Task: estimate the r2SCAN+rVV10 result for the Ba2OSnSr(011) surface [Imma] (Sr termination above O and, on the other side, Sn termination above 2 Ba).
Answer: mean surface energy 0.90 J/m² and mean tensile surface stress averaged over directions 0.4 N/m

Q: What does r2SCAN+rVV10 give for the PSbSnZn(001) surface [Cc] (half a plane of SbP termination above ZnSn)?
A: The mean surface energy is 0.81 J/m², the empty surface states below conduction bottom is 0.30 eV and the mean tensile surface stress averaged over directions is 1.0 N/m.

Q: What does r2SCAN+rVV10 give for the (100) surface of La5ZnTe4 [I4/m] (ending in half a plane of LaTe over LaZn and, on the other side, ending in half a plane of LaTe over Te)?
A: The mean surface energy is 0.84 J/m² and the mean tensile surface stress averaged over directions is 0.7 N/m.

Task: estimate the r²SCAN result for the half-Heusler CuMgSb(111) surface [F-43m] (Sb termination above Cu and, on the other side, Mg termination above Cu).
Answer: mean surface energy 1.14 J/m² and mean tensile surface stress averaged over directions 1.6 N/m

Task: estimate the r²SCAN result for the Ca2CoO6Rh(010) surface [P-1] (Ca termination above O and, on the other side, O termination above Rh).
Answer: mean surface energy 1.42 J/m² and mean tensile surface stress averaged over directions 0.0 N/m

Q: What does r²SCAN give for the LaNi4Sn(001) surface [Cmmm] (Ni2Sn termination above LaNi2 and, on the other side, LaNi2 termination above Ni2Sn)?
A: The mean surface energy is 1.51 J/m² and the mean tensile surface stress averaged over directions is 2.4 N/m.

Task: estimate the r2SCAN+rVV10 result for the (0001) surface of HgP2 [P63/mmc] (ending in Hg over P and, on the other side, ending in P over P).
Answer: mean surface energy 0.23 J/m², cleavage energy 28.4 meV/Å² and mean tensile surface stress averaged over directions 0.0 N/m

Task: estimate the r²SCAN result for the (10-11) surface of Nb3VS6 [P6322] (ending in Nb over S, S, Nb, S and V and, on the other side, ending in S over S, Nb, S, S, Nb, S, S, Nb, S and V).
Answer: mean surface energy 1.64 J/m² and mean tensile surface stress averaged over directions 0.4 N/m

Task: estimate the r²SCAN result for the Ir2La3NiZn3(11-20) surface [P-62m] (half a plane of Zn termination above 2 Zn and, on the other side, half a plane of Zn termination above 2 La).
Answer: mean surface energy 1.14 J/m² and mean tensile surface stress averaged over directions 1.1 N/m

Q: What does r²SCAN give for the Al2GaIr2NiTi3(010) surface [Amm2] (Al termination above Ir and, on the other side, TiNiGa termination above Al)?
A: The mean surface energy is 2.36 J/m² and the mean tensile surface stress averaged over directions is 2.3 N/m.

Task: estimate the r²SCAN result for the (021) surface of Y6RuRh5 [Cmmm] (ending in Rh over Y, Rh, Y and Ru and, on the other side, ending in Y over Rh, Y, Rh, Y, Rh, Y and Ru).
Answer: mean surface energy 1.60 J/m² and mean tensile surface stress averaged over directions 1.6 N/m

Task: estimate the r²SCAN result for the (101) surface of LaRu2GeP [I4mm] (ending in P over Ru and, on the other side, ending in Ge over Ru).
Answer: mean surface energy 1.76 J/m² and mean tensile surface stress averaged over directions 2.1 N/m

Q: What does r²SCAN give for the (0001) surface of Ni2ZrSb [P63/mmc] (ending in half a plane of Ni over Sb and, on the other side, ending in half a plane of Ni over Zr)?
A: The mean surface energy is 1.93 J/m² and the mean tensile surface stress averaged over directions is 1.3 N/m.

Q: What does r²SCAN give for the (100) surface of LiAsO3 [C2/c] (ending in half a plane of Li over O)?
A: The mean surface energy is 0.44 J/m² and the mean tensile surface stress averaged over directions is -0.4 N/m.

Task: estimate the r²SCAN result for the (011) surface of ZnGeAsP [I212121] (ending in half a plane of Zn over As and, on the other side, ending in half a plane of Zn over P).
Answer: mean surface energy 0.97 J/m² and mean tensile surface stress averaged over directions 0.7 N/m

Q: What does r²SCAN give for the Fe7Zn(110) surface [I4/mmm] (Fe3Zn termination above 4 Fe and, on the other side, 4 Fe termination above Fe3Zn)?
A: The mean surface energy is 2.22 J/m² and the mean tensile surface stress averaged over directions is 2.3 N/m.